Computed values

amorphous oxide of In and Ga in the atomic ratio 1:2, O atom (bonded to 2 In and 1 Ga; 3.97 Å from the defect) at an O vacancy (charge +2; the missing O was bonded to 1 In and 2 Ga; nearest metals Ga at 2.1 Å, In at 2.1 Å, Ga at 2.2 Å, Ga at 2.6 Å and Ga at 3.4 Å)
functional: r2SCAN meta-GGA
remark: not checked against measurements; a learned potential made the glass; without the cell's charged background, about 0.2 eV higher per unit of positive charge; with the core hole its sign may differ
initial-state O 1s binding-energy shift (relative to its element's mean in the defect-free film): -0.10 eV
initial-state O 1s binding-energy shift (relative to the same atom without the defect): 0.34 eV

amorphous oxide of In and Zn in the atomic ratio 2:1, In atom (bonded to 5 O; to 6 O without the defect; 2.61 Å from the defect) at an O vacancy holding one H (charge +1; as H on metal; the missing O was bonded to 4 In; nearest metals In at 1.9 Å, In at 2.1 Å, In at 2.4 Å, In at 2.6 Å and In at 3.3 Å)
functional: r2SCAN meta-GGA
remark: such values missed their lab check, which had only other elements; a learned potential made the glass; the sign means little, as η is near 1
quadrupole coupling C_Q of ¹¹⁵In: -200 MHz
field-gradient asymmetry η: 0.95

the transition state of the gas-phase reaction WCl5 + SiH3OH → W(OSiH3)Cl4 + HCl, doublet path; second reactant: a molecular model of a lone silanol, in its smallest model; surface modeled: silica
functional: ωB97X-D3(BJ)
magnitude of the imaginary frequency: 961 cm-1
total Hirshfeld charge on the first reactant's atoms: -0.04 e
net spin population on the first reactant's atoms: 0.99

Si-I, Al–Pt defect pair (AlSi–PtSi), charge-state-specific ground-state geometry
functional: HSE06 hybrid DFT
remark: the spin is unsure
lowest principal value of the elastic dipole (positive if it expands the crystal) (charge -1, Fermi level at the valence band top): -5.8 eV
middle principal value of the elastic dipole (positive if it expands the crystal) (charge -1, Fermi level at the valence band top): -3.2 eV
highest principal value of the elastic dipole (positive if it expands the crystal) (charge -1, Fermi level at the valence band top): 12.6 eV

β-Ga2O3 (C2/m), Al–vacancy defect pair (AlGa–VO), Ga site with 6 O neighbours at a mean 2.00 Å and O site with 4 Ga neighbours at a mean 2.01 Å, magnetic moment 0 μ_B at q = +2 and 1 μ_B at q = +1, metastable configuration at q = +1
functional: HISS
remark: one charge is never the lowest (negative U); it has rearranged away from the named sites; the pair isn't bound at some charges; this method missed its lab check
transition level above valence band (+2/+1): 4.74 eV
transition level below conduction band (+2/+1): 0.66 eV

hydroxylated monoclinic ZrO2 (-111) facet with 4.5 μ-OH groups per nm², C atom (bonded to 2 H and 2 C) of intact adsorbed EtCOOH, adsorbate coverage of 0.75 per nm²
functional: HSE06 ΔSCF on r²SCAN+rVV10 geometries
remark: not checked against measurements; at best metastable, as a reacted form is lower; a bond of the surface opens
core-level C 1s binding-energy shift (relative to C bonded to 2 H and 2 C in gaseous EtCOOH): -1.19 eV

amorphous oxide of In and Ga in the atomic ratio 1:1, O atom (bonded to 1 In and 2 Ga; 3.28 Å from the defect) at interstitial H (charge -1; as a hydroxyl; nearest metals Ga at 2.3 Å, Ga at 2.6 Å, In at 2.6 Å, In at 2.9 Å and Ga at 3.1 Å)
functional: HSE06 on r²SCAN geometries
remark: such values missed their lab check; a learned potential made the glass; metals trap two of the electrons, and in HSE06 such forms are almost never as stable as charge +1; includes a lasting rearrangement of the glass
quadrupole coupling C_Q of ¹⁷O: 6.74 MHz

Si vacancy near the interface of HfO2/SiO2 on (110)-oriented Si, 0.6 Å into the Si from interface 4, the lower (110) face of Si against SiO2, at a site bonded to 1 O + 3 Si, Fermi level at the VBM of Si, against Si
functional: HISS
remark: one site in one model; the defect moves or rebonds away from this site; includes a wider rearrangement of the stack; not checked against measurements
formation energy (charge 0): 2.89 eV